Computed values

When atomic F adsorbed on Mo(110), with half a layer of O in threefold hollows (2×1) (coverage of 0.89 × 10¹⁴ cm⁻²) is calculated with vdW-DF2 (remark: not checked against measurements), the adsorption energy (negative if bound) is -4.62 eV and the adsorption energy (against half a free F2 molecule) is -3.70 eV.